We ran r2SCAN+D3(BJ) on GeNb3Si2Ti3 [P-62m, hexagonal] and found that its DOS within ~0.2 eV of E_F is 0.745 states/eV per atom. We ran GGA-PBEsol on AuRu2Ti3 (101) [P4/mmm, tetragonal] (film thickness 11.6 Å) and found that its DOS within ~0.2 eV of E_F is 0.851 states/eV per atom.